Calculated properties

Formula	System	Method	Remark	Result
SiO₂(101) (α-cristobalite, 4.9 single silanols/nm²)	band of the O-H stretch of weakly hydrogen-bonded OH bonded to Si (3 modes per cell) at the reacting site after the step O-SiMe3* + SiCl4 → O-SiCl3* + SiMe3Cl (earlier: SiMe3(NMe2) binds at O-H and loses NMe2 as HNMe2), 1.6 nm² cell	rev-vdW-DF2	not checked against measurements; the product may have lower forms	IR intensity per cell with the field normal to the surface 91 km/mol
hydroxylated m-HfO₂(1̄11) surface (OH coverage: 2.3 nm⁻² terminal, 2.3 nm⁻² bridging)	band of the torsion of OH bonded to Hf (mixed with the Hf-O stretch of OH bonded to Hf; one mode per cell) at the reacting site before the step OH* + MeSO3H → O3SMe* + H2O, 1.3 nm² cell	r²SCAN+rVV10	not checked against measurements	IR intensity per cell with the field normal to the surface 61 km/mol
otherwise H-passivated (110) surface of Si	band of the bend of SiH bonded to three Si (2 modes per cell) at the reacting site after the step Cl* + H* → HCl(g) (at two top atoms that face each other across a trough (Ge-Cl and Ge-H)), 1.3 nm² cell	r²SCAN+rVV10	not checked against measurements; the product may have lower forms	IR intensity per cell with the field normal to the surface 1.1 km/mol
pristine Ru(0001) slab	band of the in-plane vibration of H bonded to three Ru (the lower in wavenumber of 2 such; 3 modes per cell) at the reacting site after the step SiH3* → SiH2* + H* (earlier: SiH4 dissociates at its bond to H), 1.0 nm² cell	rev-vdW-DF2	not checked against measurements; other bonds also changed, which the equation doesn't show; the product may have lower forms	IR intensity per cell with the field normal to the surface 0.0 km/mol
β-Si3N4(0001) with 6.0 Cl and 6.0 NH per nm²	band of the antisymmetric Si-N stretch of NH bonded to two Si (mixed with the bend of NH bonded to two Si; 9 modes per cell), 1.5 nm² cell	r²SCAN+rVV10	not checked against measurements	IR intensity per cell with the field normal to the surface 12 km/mol
pristine Mo(110) slab	band of the antisymmetric deformation of CH3 bonded to C (the higher in wavenumber of 2 such; 2 modes per cell) at the reacting site after the step ZnEt2 → ZnEt* + Et*, 1.1 nm² cell	rev-vdW-DF2	not checked against measurements; the product may have lower forms	IR intensity per cell with the field normal to the surface 0.7 km/mol
Ge(100)-(2×1), with one SH and one H on each dimer, and every SH on the same side of the row	band of the torsion of CH3 bonded to N (mixed with the skeletal bend at Hf bonded to three N and S; 2 modes per cell) at the reacting site after the step S-H* + Hf(NMe2)4 → S-Hf(NMe2)3* + HNMe2, 1.3 nm² cell	DFT (PBEsol)	not checked against measurements; the product may have lower forms	IR intensity per cell with the field normal to the surface 1.7 km/mol
amorphous InGaZnO4 with 6.9 OH per nm²	band of the symmetric C-H stretch of CH3 bonded to Ga (one mode per cell) at the reacting site after the step O-GaMe2* + H2O → O-GaMe(OH)* + CH4 (earlier: GaMe3 binds at O-H and loses Me as CH4), 1.2 nm² cell	r²SCAN+rVV10	not checked against measurements; one small patch, and a learned potential made the glass; the product may have lower forms	IR intensity per cell with the field normal to the surface 8.0 km/mol
hydroxylated α-Al2O3(0001), with 15.3 bridging OH per nm²	band of the wag of CH2 bonded to two C (one mode per cell) at the reacting site after the step O-H* + Si(nPr)Cl3 → O-Si(nPr)Cl2* + HCl, 1.4 nm² cell	DFT (PBEsol)	not checked against measurements; the product may have lower forms; rough, from few k-points	IR intensity per cell summed over both in-plane directions 6.2 km/mol